When an O atom (neighbours Zn at 1.91 Å (which has 4 O), In at 2.09 Å (5 O), In at 2.18 Å (6 O), In at 2.27 Å (6 O)) in amorphous InGaZnO4 (defect-free, melt-quenched sample 4) is calculated with r²SCAN (remark: not checked against measurements; a learned potential made the glass), the O 1s BE shift (initial state only) vs. mean O BE of the defect-free film is 0.27 eV.